First-principles data

At the RPBE//rev-vdW-DF2 level, B(ads) on Ru(0001) predosed with B to 23.9 atoms per nm² (1.59 nm² cell) (remark: the same calculation in rev-vdW-DF2 missed its lab check on clean surfaces; the search may have missed a lower arrangement of the layer) shows an E_f (vs. BH3(g), H2(g)) of -1.10 eV.